## monoclinic BiLuO₃ in C2/c, electrons in the conduction band
HSE06 + spin-orbit coupling results
thermoelectric power at 600 K and a carrier density of 1e+18 cm⁻³: -552 μV/K
thermoelectric power at 600 K and a carrier density of 1e+19 cm⁻³: -355 μV/K
thermoelectric power at 600 K and a carrier density of 1e+20 cm⁻³: -176 μV/K
thermoelectric power at 600 K and a carrier density of 1e+21 cm⁻³: -73 μV/K